Calculated properties

Sc2Ti6O (No. 164) was studied in r2SCAN, where its volume equals 17.0 Å³ per atom.
Zn2STe (No. 156) (under uniaxial strain of +3% in the [11-20] direction) was studied in HSE06, where its volume equals 24.7 Å³ per atom.
TaLaCa2O6 (No. 148) (+0.8% (0001) biaxial strain) was studied in MACE-MPA-0 (machine-learned potential), where its volume equals 15.0 Å³ per atom.
Within rVV10, HfSn2S4Se2 (Cm) is found to have a volume of 24.8 Å³ per atom.